V2RhC (space group P63/mmc) was studied in DFT (PBEsol), where its c33 equals 484.0 GPa, its c44 equals 88.99 GPa, its Poisson's ratio (Voigt–Reuss–Hill average) equals 0.306, its longitudinal sound velocity v_l (polycrystalline) equals 7.207 km/s, its shear sound speed (polycrystalline) equals 3.808 km/s and its θ_D from the mean sound velocity equals 567.1 K. CrIr4 (space group I4/m) was studied in DFT (PBEsol), where its c33 equals 574.2 GPa, its c44 equals 277.2 GPa, its Poisson's ratio (Voigt–Reuss–Hill average) equals 0.247, its longitudinal sound velocity v_l (polycrystalline) equals 5.746 km/s, its shear sound speed (polycrystalline) equals 3.329 km/s and its θ_D from the mean sound velocity equals 461.9 K. ReW2Ni12 (space group I4/m) was studied in DFT (PBEsol), where its c33 equals 362.3 GPa, its c44 equals 166.9 GPa, its highest phonon frequency at q = 0 for the cell used in the calculation equals 297.3 cm⁻¹, its enthalpy of mixing ΔH_mix from the I4/m end members ReNi₄ and WNi₄ equals -2.335 meV per atom, its Poisson's ratio (Voigt–Reuss–Hill average) equals 0.312 and its longitudinal sound velocity v_l (polycrystalline) equals 5.836 km/s. La2Sc4Ge3O2 (space group I4/mmm) was studied in DFT (PBEsol), where its c33 equals 144.3 GPa, its c44 equals 41.95 GPa, its Poisson's ratio (Voigt–Reuss–Hill average) equals 0.243, its longitudinal sound velocity v_l (polycrystalline) equals 5.401 km/s, its shear sound speed (polycrystalline) equals 3.148 km/s and its θ_D from the mean sound velocity equals 385.7 K. Within HISS, Sc5Ti3N8 (space group R-3m) is found to have a c33 of 551.9 GPa, a c44 of 204.7 GPa and a Poisson's ratio (Voigt–Reuss–Hill average) of 0.188. Y₂RuIn₃ (space group P6₃/mmc) was studied in DFT (PBEsol), where its c33 equals 193.4 GPa, its c44 equals 64.54 GPa, its Poisson's ratio (Voigt–Reuss–Hill average) equals 0.278, its longitudinal sound velocity v_l (polycrystalline) equals 4.499 km/s, its shear sound speed (polycrystalline) equals 2.496 km/s and its θ_D from the mean sound velocity equals 296.2 K. Hf₄InC₂As (space group P6̄m2) was studied in DFT (PBEsol), where its c33 equals 274.5 GPa, its c44 equals 109.0 GPa, its Poisson's ratio (Voigt–Reuss–Hill average) equals 0.237, its longitudinal sound velocity v_l (polycrystalline) equals 4.917 km/s, its shear sound speed (polycrystalline) equals 2.885 km/s and its θ_D from the mean sound velocity equals 375.2 K. Within DFT (PBEsol), Mg₂Ag₃In (space group P3̄m1) is found to have a c33 of 161.9 GPa, a c44 of 24.04 GPa, a Poisson's ratio (Voigt–Reuss–Hill average) of 0.341, a longitudinal sound velocity v_l (polycrystalline) of 3.976 km/s, a shear sound speed (polycrystalline) of 1.954 km/s and a θ_D from the mean sound velocity of 248.8 K. Within DFT (PBEsol), BaSrSnGeN₄ (space group I4̄) is found to have a c33 of 90.70 GPa, a c44 of 49.91 GPa, a highest phonon frequency at q = 0 for the cell used in the calculation of 704.6 cm⁻¹, an enthalpy of mixing ΔH_mix from the I4̄ end members BaSrSn₂N₄ and BaSrGe₂N₄ of 16.25 meV per atom, a Poisson's ratio (Voigt–Reuss–Hill average) of 0.322 and a longitudinal sound velocity v_l (polycrystalline) of 4.992 km/s. InAl4As2Sb3 (space group R3m) was studied in DFT (PBEsol), where its c33 equals 110.4 GPa, its c44 equals 25.50 GPa, its Poisson's ratio (Voigt–Reuss–Hill average) equals 0.283 and its calculated Vickers hardness (empirical relation) equals 4.267 GPa. Within DFT (PBEsol), Zr₆GeSb₂ (space group P6̄2m) is found to have a c33 of 186.4 GPa, a c44 of 70.23 GPa, a Poisson's ratio (Voigt–Reuss–Hill average) of 0.286, a longitudinal sound velocity v_l (polycrystalline) of 5.286 km/s, a shear sound speed (polycrystalline) of 2.893 km/s and a θ_D from the mean sound velocity of 346.7 K. Within DFT (PBEsol), PtPd₂In (space group P4/mmm) is found to have a c33 of 233.6 GPa, a c44 of 88.97 GPa and a Poisson's ratio (Voigt–Reuss–Hill average) of 0.362. Sr₂RhCoSi₂ (space group P4̄m2) was studied in HSE06 hybrid DFT, where its c33 equals 30.26 GPa, its c44 equals 17.32 GPa and its Poisson's ratio (Voigt–Reuss–Hill average) equals 0.190. ordered W₀.₈Mo₀.₂C (space group P6̄m2) was studied in HSE06 hybrid DFT, where its c33 equals 1047 GPa, its c44 equals 333.3 GPa and its Poisson's ratio (Voigt–Reuss–Hill average) equals 0.205. Within DFT (PBEsol), Ca₂Ir₄InGe₃ (space group P4̄m2) is found to have a c33 of 209.1 GPa, a c44 of 35.35 GPa and a Poisson's ratio (Voigt–Reuss–Hill average) of 0.369. Ba₂Pd₆CuP (space group R3̄m) was studied in DFT (PBEsol), where its c33 equals 133.6 GPa, its c44 equals 26.42 GPa, its Poisson's ratio (Voigt–Reuss–Hill average) equals 0.366, its longitudinal sound velocity v_l (polycrystalline) equals 4.068 km/s, its shear sound speed (polycrystalline) equals 1.869 km/s and its θ_D from the mean sound velocity equals 231.1 K. Zr₄NbC₅ (space group I4/mmm) was studied in DFT (PBEsol), where its c33 equals 544.8 GPa, its c44 equals 167.9 GPa and its Poisson's ratio (Voigt–Reuss–Hill average) equals 0.205. Within HSE06 hybrid DFT, ScAgGa (space group P6̄m2) is found to have a c33 of 124.5 GPa, a c44 of 45.75 GPa and a Poisson's ratio (Voigt–Reuss–Hill average) of 0.255. Within DFT (PBEsol), CdAlSbS (space group R3m) is found to have a c33 of 100.9 GPa, a c44 of 19.64 GPa, a Poisson's ratio (Voigt–Reuss–Hill average) of 0.311, a longitudinal sound velocity v_l (polycrystalline) of 4.351 km/s, a shear sound speed (polycrystalline) of 2.277 km/s and a θ_D from the mean sound velocity of 253.3 K. MgAl2S4 (space group I-42m) was studied in r2SCAN meta-GGA, where its c33 equals 65.08 GPa, its c44 equals 26.37 GPa and its Poisson's ratio (Voigt–Reuss–Hill average) equals 0.287. Within DFT (PBEsol), Ta₃Nb₄ (space group I4/mmm) is found to have a c33 of 278.9 GPa, a c44 of 40.85 GPa, a Poisson's ratio (Voigt–Reuss–Hill average) of 0.381, a longitudinal sound velocity v_l (polycrystalline) of 4.590 km/s, a shear sound speed (polycrystalline) of 2.014 km/s and a θ_D from the mean sound velocity of 260.3 K. SrMoNiP2 (space group I-4m2) was studied in DFT (PBEsol), where its c33 equals 94.50 GPa, its c44 equals 32.82 GPa, its Poisson's ratio (Voigt–Reuss–Hill average) equals 0.277, its longitudinal sound velocity v_l (polycrystalline) equals 5.118 km/s, its shear sound speed (polycrystalline) equals 2.842 km/s and its θ_D from the mean sound velocity equals 360.0 K. Within DFT (PBEsol), Y₅PtZn₄ (space group P4/mmm) is found to have a c33 of 101.6 GPa, a c44 of 46.04 GPa, a Poisson's ratio (Voigt–Reuss–Hill average) of 0.286, a longitudinal sound velocity v_l (polycrystalline) of 4.228 km/s, a shear sound speed (polycrystalline) of 2.314 km/s and a θ_D from the mean sound velocity of 276.1 K. NiAuSn₆ (space group R3̄) was studied in DFT (PBEsol), where its c33 equals 75.86 GPa, its c44 equals 22.32 GPa, its Poisson's ratio (Voigt–Reuss–Hill average) equals 0.377, its longitudinal sound velocity v_l (polycrystalline) equals 3.347 km/s, its shear sound speed (polycrystalline) equals 1.486 km/s and its θ_D from the mean sound velocity equals 174.4 K. Zr10Ga3Bi3 (space group P-62m) was studied in HSE06 hybrid DFT, where its c33 equals 218.3 GPa, its c44 equals 56.75 GPa and its Poisson's ratio (Voigt–Reuss–Hill average) equals 0.271. PdAuSn₄ (space group P4/mmm) was studied in DFT (PBEsol), where its c33 equals 106.7 GPa, its c44 equals 4.40 GPa and its Poisson's ratio (Voigt–Reuss–Hill average) equals 0.452. Co₃Sn₄ (space group R3̄m) was studied in DFT (PBEsol), where its c33 equals 172.4 GPa, its c44 equals 89.28 GPa, its Poisson's ratio (Voigt–Reuss–Hill average) equals 0.305, its longitudinal sound velocity v_l (polycrystalline) equals 4.738 km/s, its shear sound speed (polycrystalline) equals 2.509 km/s and its θ_D from the mean sound velocity equals 321.0 K. Within DFT (PBEsol), Pd₈Sn (space group I4/mmm) is found to have a c33 of 232.9 GPa, a c44 of 78.87 GPa, a Poisson's ratio (Voigt–Reuss–Hill average) of 0.376, a longitudinal sound velocity v_l (polycrystalline) of 4.709 km/s, a shear sound speed (polycrystalline) of 2.097 km/s and a θ_D from the mean sound velocity of 285.6 K. MgPt₅Ag₂ (space group I4/mmm) was studied in DFT (PBEsol), where its c33 equals 252.0 GPa, its c44 equals 86.58 GPa, its Poisson's ratio (Voigt–Reuss–Hill average) equals 0.350, its longitudinal sound velocity v_l (polycrystalline) equals 4.191 km/s, its shear sound speed (polycrystalline) equals 2.016 km/s and its θ_D from the mean sound velocity equals 271.5 K. Sn₂NiF₆ (space group P3̄) was studied in DFT (PBEsol), where its c33 equals 21.26 GPa, its c44 equals 10.83 GPa, its largest local magnetic moment (spin contribution) equals 1.655 Bohr magnetons, its Poisson's ratio (Voigt–Reuss–Hill average) equals 0.214, its longitudinal sound velocity v_l (polycrystalline) equals 2.901 km/s and its shear sound speed (polycrystalline) equals 1.750 km/s. Nb₂RuAl₃ (space group P6₃/mmc) was studied in DFT (PBEsol), where its c33 equals 280.2 GPa, its c44 equals 107.8 GPa, its Poisson's ratio (Voigt–Reuss–Hill average) equals 0.274, its longitudinal sound velocity v_l (polycrystalline) equals 6.752 km/s, its shear sound speed (polycrystalline) equals 3.769 km/s and its θ_D from the mean sound velocity equals 503.8 K. Y4ScAs5 (space group I4/m) was studied in DFT (PBEsol), where its c33 equals 201.1 GPa, its c44 equals 38.70 GPa, its Poisson's ratio (Voigt–Reuss–Hill average) equals 0.235, its longitudinal sound velocity v_l (polycrystalline) equals 5.291 km/s, its shear sound speed (polycrystalline) equals 3.114 km/s and its θ_D from the mean sound velocity equals 361.4 K.